Computed values

CaSn2O5 [Cmcm, no. 63], CB electrons / HSE06 + spin-orbit coupling / 600 K Seebeck coefficient when doped to 1e+18 carriers per cubic centimeter: -430 uV/K / 600 K Seebeck coefficient when doped to 1e+19 carriers per cubic centimeter: -238 uV/K / 600 K Seebeck coefficient when doped to 1e+20 carriers per cubic centimeter: -84 uV/K
Cd3ZnTe4 [P-43m, no. 215] / r2SCAN and r2SCAN+rVV10 / optical permittivity ε_opt: 7.61 / ionic contribution to the dielectric constant: 2.90 / optical index n: 2.76 / birefringence δ: 0.000 / sub-gap reflectivity R: 0.219 / electronic polarisability: 43.2 Å³ per formula unit
LaMgGa [P-62m, no. 189] / r2SCAN + spin-orbit coupling (remark: The undoped crystal's own electrons and holes change the coefficient by 10 μV/K or more up to 10²⁰ per cm³ at 300 K, up to 10²¹ at 600 K and up to 10²¹ at 900 K, and the second set's often at heavier doping and lower temperature too. Those values, of which some even have their sign reversed, hang on the overlap, and on giving electrons and holes the same relaxation time. r2SCAN can close a real gap. HSE06 gives these bands no gap) / intrinsic carrier conc. (T = 300 K): 1.7e+20 cm^-3 / intrinsic carrier conc. (T = 600 K): 2.7e+20 cm^-3 / intrinsic carrier conc. (T = 900 K): 4.7e+20 cm^-3
GdFeO3-type YVO3 / r2SCAN+U / heat capacity per unit mass at constant volume and 298 K: 0.510 kJ/(kg K)
Al(OH)2I·2H2O [C2/c, no. 15] / r2SCAN+rVV10 / averaged Al self-IFC: 367 N/m / averaged O self-IFC: 534 N/m / averaged H self-IFC: 265 N/m / averaged I self-IFC: 36 N/m
BaMo2O5(SeO3)2 [Cmc21, no. 36] / DFT (r2SCAN) / elastic constant C44: 24.8 GPa / elastic constant C55: 39.8 GPa / elastic constant C66: 31.3 GPa
2H delafossite YCuO2, at T = 300 K / DFT (r2SCAN) / phonon thermal conductivity: 23 W m⁻¹ K⁻¹ / lattice thermal conductivity without isotope scattering: 23 W m⁻¹ K⁻¹ / polycrystalline lattice thermal conductivity (100 nm grain size): 9.6 W m⁻¹ K⁻¹ / lattice thermal diffusivity: 10 mm²/s / isochoric volumetric heat capacity: 2.20 MJ/(m³ K) / mode-heat-capacity-weighted average anharmonic linewidth as a percentage of frequency: 1.7
Na2H4Te2O7 [P-1, no. 2] / DFT (r2SCAN) / optical permittivity ε_opt: 2.95 / ionic contribution to the dielectric constant: 7.03 / optical index n: 1.72 / birefringence δ: 0.291 / sub-gap reflectivity R: 0.070 / electronic polarisability: 18.3 Å³ per formula unit
Cs3As2Cl9 [P-3m1, no. 164], CB electrons / r2SCAN + spin-orbit coupling / 300 K Seebeck coefficient when doped to 1e+18 carriers per cubic centimeter: -599 uV/K / 300 K Seebeck coefficient when doped to 1e+19 carriers per cubic centimeter: -402 uV/K / 300 K Seebeck coefficient when doped to 1e+20 carriers per cubic centimeter: -210 uV/K / 300 K Seebeck coefficient when doped to 1e+21 carriers per cubic centimeter: -56 uV/K
Li2SrGeS4 [I-42m, no. 121] / DFT (r2SCAN) / convex hull distance ΔE_hull: 0.0 meV per atom / E_coh per atom: 4.02 eV per atom / crystal density: 2.98 g/cm^3; vs expt.: density = 3.027 g/cm³ (tetragonal, calculated from X-ray cell)
BaSb2B4O12 [C2/c, no. 15], at T = 600 K / DFT (r2SCAN) / upper cut-off frequency enclosing 50% of the integrated spectral thermal conductivity κ(ω): 57 cm⁻¹ / upper cut-off frequency enclosing 90% of the integrated spectral thermal conductivity κ(ω): 281 cm⁻¹
LiInMo2O8 [C2/c, no. 15], at T = 300 K / DFT (r2SCAN) / intragrain lattice thermal conductivity along a for a grain size of 100 nm: 2.8 W m⁻¹ K⁻¹ / grain-interior phonon thermal conductivity parallel to b at 100 nm grain size: 2.5 W m⁻¹ K⁻¹ / phonon thermal conductivity in the c direction inside one 100 nm grain: 3.7 W m⁻¹ K⁻¹
Li2MoO3(TeO3) [P21/c, no. 14], at T = 300 K / DFT (r2SCAN) / upper cut-off frequency enclosing 50% of the integrated spectral thermal conductivity κ(ω): 48 cm⁻¹ / upper cut-off frequency enclosing 90% of the integrated spectral thermal conductivity κ(ω): 132 cm⁻¹
Ni3SnS4 [C2] / DFT (r2SCAN) (remark: has imaginary modes) / largest imaginary phonon frequency: -50 cm⁻¹
Ca3Ru2O7 [Cmc21, no. 36] / PBEsol+U / frequency of the strongest IR mode: 521 cm⁻¹ / absolute infrared intensity of the most intense band: 2571 km/mol / summed IR intensity ΣI_IR: 14192 km/mol / frequency of the highest polar LO mode: 693 cm⁻¹
Pb3ZrTi2O9 [Cm, no. 8], holes in the valence band / r2SCAN + spin-orbit coupling / 900 K Seebeck coefficient when doped to 1e+18 carriers per cubic centimeter: 642 uV/K / 900 K Seebeck coefficient when doped to 1e+19 carriers per cubic centimeter: 444 uV/K / 900 K Seebeck coefficient when doped to 1e+20 carriers per cubic centimeter: 250 uV/K / 900 K Seebeck coefficient when doped to 1e+21 carriers per cubic centimeter: 88 uV/K